DFT results

ordered Cd0.5Zn0.5Te [P-4m2], temperature: 300, mass of: Cd, mass: 24.3
functional: Boltzmann equation in r²SCAN+rVV10, with Cd's mass set to 24.3
directionally averaged κL at 300 K from the r2SCAN phonon BTE with one element's mass altered: 8.84 W/m-K
largest principal value of the r2SCAN BTE lattice thermal conductivity tensor at 300 K with the mass of one element artificially altered: 9.25 W/m-K
lowest directional κL at 300 K (r2SCAN, phonon BTE, mass of one element altered): 8.01 W/m-K
lattice thermal conductivity anisotropy κ_max/κ_min at 300 K with one element's mass changed (BTE, r2SCAN): 1.16
r2SCAN BTE isotope-pure κph at T = 300 K, averaged over directions, with one element assigned a different mass: 9.06 W/m-K
average phonon linewidth-to-frequency ratio at 300 K from the r2SCAN Boltzmann transport equation with the mass of one element modified: 1.30 %